First-principles data

InNaTe2 [No. 140]
functional: LAK
E_form: -0.7 eV/atom